{"compound": "Ga3Co (100) surface", "space_group": "P42/mnm, #136", "system": "9.3 Å film", "method": "MS2", "remark": "doubtful: it includes the strain energy of another functional's geometry", "surface energy [J/m²]": 1.84}
{"compound": "WV2 (10-10) surface", "space_group": "P63/mmc, #194", "system": "8.5 Å film", "method": "PBEsol", "density of states within about 0.2 eV of the Fermi level [states/eV per atom]": 0.964}